Calculated properties

cubic VFeSb by r2SCAN meta-GGA → magnetic moment per atom 0.00 Bohr magnetons per atom
Ga5As5H5I2BrCl2 (Pmn21) by HSE06+D3 → magnetic moment per atom 0.00 Bohr magnetons per atom
MgCdZnP2 (P3m1) by r²SCAN+rVV10 → magnetic moment per atom 0.00 Bohr magnetons per atom
PtSnO4 (P21212) by r2SCAN meta-GGA → magnetic moment per atom 0.00 Bohr magnetons per atom